Computed values

Crystal & Space group & System & Theory & Remark & Result \\
\hline
4H-SiC & P63mc & As on Si's site next to a vacancy of C, in its lowest form at each charge & HSE06 & not checked against measurements & transition level above valence band (0/-1) 2.42 eV; pressure coefficient of the transition level's height above the valence band (0/-1) 0 meV/GPa; pressure coefficient of the transition level's depth below the conduction band (0/-1) 3 meV/GPa \\
clean Ir(111) surface & - & surface Ir atom (bonded to 9 Ir, and to Co of the adsorbate; level with the adsorbate-free surface's top heavy atom; one of 3 alike) beside reacted CoCp(CO)2 (split into C5H5Co (on Ir) and 2 × CO (on Ir)), at a coverage of 0.98/nm² & r2SCAN ΔSCF on r2SCAN+rVV10 geometries & its lab check passed, but had no case like this; other products may be lower & core-level Ir 4f7/2 binding energy (from the Fermi level, calibrated to one measured line) 60.45 eV; core-level Ir 4f7/2 binding-energy shift (relative to the substrate's own line) -0.35 eV; initial-state part of the Ir 4f7/2 shift (relative to the substrate's own line) -0.36 eV; final-state (screening) part of the Ir 4f7/2 shift (relative to the substrate's own line) 0.01 eV \\
a-TiO$_{2}$ with a surface OH coverage of 4.1 per nm² & - & reaction [C6H6N]* + MoO2Cl2 → Cl* + [C6H6N]MoO2Cl at a full inhibitor layer of aniline (bound by aniline + OH* → C6H6N* + H2O; 2.7 per nm²), less one molecule per cell,, supercell area 1.46 nm², p$_{gas}$ = 10 Pa & transition-state theory on rev-vdW-DF2//r2SCAN+rVV10 & not checked against measurements; a higher saddle may lie on the way; an unconfirmed saddle; one patch of a glass that a learned potential made; the separated products may be too high; with estimated vibrations & log10 of the net rate per site in s⁻¹, ignoring competing reactions (250 °C) 4.0; log10 of the net rate per site in s⁻¹, ignoring competing reactions (400 °C) 3.3; log10 of the net rate per site in s⁻¹, ignoring competing reactions (550 °C) 2.6 \\
amorphous InGaZnO4 (cooled at 270 K/ps) & - & O atom (bonded to 1 In, 1 Ga and 1 Zn; 2.71 Å from the defect) at interstitial H (charge +1; as a hydroxyl; nearest metals Ga at 2.4 Å, In at 2.6 Å, In at 2.8 Å, Zn at 2.9 Å and Ga at 3.1 Å) & LAK on r2SCAN geometries & such values missed their lab check; a learned potential made the glass & quadrupole coupling C_Q of ¹⁷O 5.57 MHz \\
molybdenum disilicide & - & (3 2 -1) face, C11b structure, unreconstructed, vicinal to (110), third lowest-energy edge termination in PBEsol at midway chemical potentials, whose least coordinated atom is Mo with 5 neighbours, with 1 fewer Si atom per period than the crystal and its terraces would have & RPBE on rescaled PBEsol geometries & not checked against measurements & surface energy (chemical potentials midway between the pure elements' limits) 2.4 J/m2 \\
gas-phase dissociative electron attachment e⁻ + GaMe2(OSiH3) → GaMe(OSiH3)⁻ + CH3 & - & - & B2GP-PLYP-D3(BJ)//ωB97X-D3(BJ) & not checked against measurements & thermochemical threshold energy at 0 K 1.48 eV \\
Mo(C$_{6}$H$_{6}$)$_{2}$(a) → Mo(C$_{6}$H$_{6}$)(a) + C$_{6}$H$_{6}$(a) on hydrogen-precovered molybdenum (110) at 4.6 H nm⁻² & - & periodic surface cell of 1.75 square nanometres & RPBE//rev-vdW-DF2 & a lower path, on which other bonds change too, may exist; the path may rise further; only an estimate, as no saddle converged & activation barrier from the adsorbed reactant 0.91 eV \\
gaseous HfF(NH3)⁻ & - & triplet, anion of: amminefluorohafnium & ωB97X-D3(BJ) & a ground state's spin is unsure; more diffuse functions might bind the anion more & Hirshfeld charge on the Hf atom -0.20 e; Hirshfeld charge on the F atom -0.34 e; Hirshfeld charge on the ammine ligand -0.46 e; Hirshfeld spin population on the Hf atom 1.23; Hirshfeld spin population on the F atom 0.01; Hirshfeld spin population on the ammine ligand 0.76 \\